r2SCAN meta-GGA predicts that tellurium substituting for arsenic (site 2 of 2) in trigonal In6PAs2Sb3 (space group P3m1) (1 of 6 replaced) has a calculated gap between filled and empty levels of 0.000 eV.

SCAN+rVV10 predicts that a neutral Al vacancy (site 3 of 4) in In2Al4N3P3 (space group P3m1) (48-atom cell) has a calculated gap between filled and empty levels of 0.000 eV.

r2SCAN meta-GGA predicts that zinc substituting for indium (site 2 of 4) in monoclinic In4AlP2As3 (space group Cm) (1 of 12 replaced) has a calculated gap between filled and empty levels of 0.000 eV.

r2SCAN+rVV10 gives Pd substituting for Ru in Ru3Sn7 (space group Im-3m) (1 in 12) a calculated gap between filled and empty levels of 0.000 eV.